Simulation summary

Compound & Symmetry & Method & E_f [eV/atom] \\
\hline
rhombohedral Hf2FePt3 & R-3m, no. 166 & MACE-MPA-0 (machine-learned potential) & -0.72 \\